Simulation summary

Compound; Space group; Functional; Remark; Result
monoclinic MnGeO2(BO3); P2_1/c; r2SCAN+U; the magnetic order is undecided; "maximum local moment m_max 3.43 μB; magnetization 0.64 T; magnetic energy difference ΔE = E_other − EFM (lowest-energy other order) 0.0 meV per magnetic atom"
cubic Zn2Co3ReAsS7; P-43m; HSE06; -; computed band gap Eg 1.3 eV
RbCuCoO2; P21; r2SCAN+U; -; "crystal density 4.17 g/cc; E_hull (compound itself excluded from the hull) 44 meV per atom"
orthorhombic ZrTi2Si; Cmcm; r2SCAN; -; formation energy from the elements -0.5 eV per atom